Computed values

Mo2WC3 (No. 187), neutral W monovacancy (V_W), 24-atom cell, μi = μi(pure element) by optB88-vdW (remark: doubtful: it includes the strain energy of another functional's geometry) → E_form 5.77 eV
In5P4Sb (No. 8) by GGA-PBE → a-axis lattice constant 7.447 Å, unit-cell edge length b 4.299 Å, cell length c 17.82 Å
ZrHfN2 (No. 187), (11-20) surface, d_slab = 4.8 Å by GGA-PBEsol (remark: doubtful: it includes the strain energy of another functional's geometry) → E_surf 2.75 J m-2
Pd2CaAs2 (No. 139), neutral As on the Ca site (As_Ca), 25-atom cell, μi = μi(pure element) by optB88-vdW → E_form 3.74 eV
MgSiO3 (C2/m), (001) surface, 11.0 Å film by LDA (remark: doubtful: it includes the strain energy of another functional's geometry) → E_surf 2.01 J m-2
VTi3O8 (No. 8) by PET-OMat-S+D3(BJ) (machine-learned potential) → volume per atom 12.0 Å3/atom
vanadium diselenide (VSe2) (No. 164), Sb-for-Se substitution (Sb_Se), 1-in-16 doping, with +1.5% equibiaxial strain parallel to (0001) by SevenNet-l3i5 (machine-learned potential) (remark: doubtful: it includes the strain energy of another functional's geometry) → ΔE_sub 1.23 eV
HfSi5C4Ge2 (No. 25), N-for-C substitution (N_C) (site 1 of 4), x_N = 12.5% by LAK (remark: doubtful: the cells may differ in a second way, such as a distortion that only some of them made, so their differences needn't come from the stated change) → DOS near EF (about ±0.4 eV) 0.182 states/eV per atom
antifluorite magnesium silicide, (111) surface, d_slab = 14.6 Å by HSE06@PBE → computed Eg^dir 1.761 eV [experimental value: bulk Mg2Si (Fm-3m): smallest direct gap 2.17 eV]
ZnMgO2 (No. 166), neutral Mg monovacancy (V_Mg), 64-atom cell, μi = μi(pure element) by SevenNet-l3i5 (machine-learned potential) → E_form 5.43 eV
MgTe (Fm-3m), (001) surface, 14.9 Å film by HSEsol → computed Eg^dir 1.546 eV [experimental value: bulk MgTe (zincblende, F-43m): band gap 3.4 eV (direct, low temperature)]
chalcopyrite CuGaSe2 (I-42d), (110) surface, 5.9 Å film by PW91 → ionization energy 5.29 eV
AlInCu2O4 (No. 187), N-for-O substitution (N_O) (site 4 of 4), x_N = 12.5% by WC → total spin moment per cell 1 Bohr magnetons, max. atomic spin moment ms 0.494 Bohr magnetons
PtPdSi2 (Pmn21), (100) surface, 3.5 Å film by GGA-PBEsol → work function Φ 4.91 eV
Ti3Ag2TeP6O24 (No. 146) by r²SCAN → computed energy band gap 2.33 eV
SnTiPb2O6 (No. 99), In-for-Pb substitution (In_Pb) (site 1 of 2), substituted fraction x = 1/8 by GGA-PBE → a-axis lattice constant 3.889 Å, cell length c 9.882 Å, average distance from the dopant site to its 4 nearest neighbors 2.253 Å, lattice volume change on a per-atom basis 1.408 %